DFT results

A Zn atom (neighbours O at 1.90, 1.99, 1.99 and 2.00 Å; nearest metal Ga at 3.15 Å; 2.29 Å from the defect) at interstitial H (charge +1; as a hydroxyl; nearest metals Zn at 2.3 Å, Zn at 2.3 Å, Zn at 2.6 Å, Zn at 2.6 Å and In at 2.8 Å) in amorphous InGaZnO4 was studied in LAK on r2SCAN geometries (remark: such values missed their lab check; a learned potential made the glass), where its ⁶⁷Zn C_Q equals 28.0 MHz and its EFG asymmetry parameter η equals 0.69.